Within r²SCAN+U, Rb2NpW3O12 (space group R-3m) is found to have a minimum W–O interatomic distance of 1.89 Å, a minimum Np–O interatomic distance of 2.23 Å and a minimum Rb–O interatomic distance of 3.13 Å.
Within r²SCAN, cuspidine (Ca₄Si₂O₇F₂) is found to have a minimum Si–O interatomic distance of 1.61 Å, a minimum Ca–O interatomic distance of 2.27 Å and a minimum Ca–F interatomic distance of 2.30 Å.
Within r²SCAN+U, Sr3MnSi2O8 (space group P-3m1) is found to have a minimum Si–O interatomic distance of 1.59 Å, a minimum Mn–O interatomic distance of 2.15 Å and a minimum Sr–O interatomic distance of 2.30 Å.
YScMg₂ (space group Fm-3m) was studied in r²SCAN, where its minimum Sc–Mg interatomic distance equals 3.21 Å and its minimum Y–Mg interatomic distance equals 3.21 Å.
La₂Co₃Ni (space group R-3m) was studied in r²SCAN, where its distance between nearest cobalt atoms equals 2.50 Å, its minimum Co–Ni interatomic distance equals 2.74 Å and its minimum La–Ni interatomic distance equals 2.97 Å.
CaPd₃As (space group Imma) was studied in r²SCAN, where its minimum Pd–As interatomic distance equals 2.44 Å and its minimum Ca–Pd interatomic distance equals 2.89 Å.
Ag₂CoCl₄ (space group I-42m) was studied in r²SCAN+U+rVV10, where its minimum Co–Cl interatomic distance equals 2.29 Å and its minimum Ag–Cl interatomic distance equals 2.59 Å.
Within r²SCAN+rVV10, C₇H₆N₄S (space group P-1) is found to have a minimum C–H interatomic distance of 1.09 Å, a minimum C–N interatomic distance of 1.16 Å, a distance between nearest carbon atoms of 1.39 Å and a minimum N–S interatomic distance of 1.63 Å.